InGaZnO4 (amorphous, quench rate = 270 K/ps), In atom (bonded to 5 O; to 4 O without the defect; 2.79 Å from the defect) at interstitial H (charge -1; as a hydroxyl; nearest metals Ga at 2.5 Å, Zn at 2.6 Å, Ga at 2.6 Å, In at 2.8 Å and Ga at 3.0 Å) by HSE06 on r²SCAN geometries (remark: such values missed their lab check, which had only other elements; a learned potential made the glass; metals trap two of the electrons, and in HSE06 such forms are almost never as stable as charge +1; includes a lasting rearrangement of the glass) → ¹¹⁵In nuclear quadrupole coupling constant (C_Q) 323 MHz